## gas-phase dissociative ionization e⁻ + Zr(OiPr) → Zr + OiPr⁺ (rearranged) + 2 e⁻
B2GP-PLYP-D3(BJ)//ωB97X-D3(BJ) results
remark: not checked against measurements; spin-contaminated; an atom's spin-orbit lowering may be too small
thermodynamic threshold energy at 0 K: 10.55 eV